First-principles data

Task: estimate the optB88-vdW//rev-vdW-DF2 result for the reaction Ru(C2H5)Cp(CO)2* → Ru(cyclo[CCHCHCHCH])(C2H5)(CO)2* + H* on Ru(10-15) (remark: this method puts whole depositions too far uphill).
Answer: reaction energy E_rxn, non-interacting separate adsorbates -1.33 eV